compound & space group & method & calculated bandgap [eV] \\
\hline
CsTaS4 & Cmcm & r²SCAN+rVV10 & 0.20 \\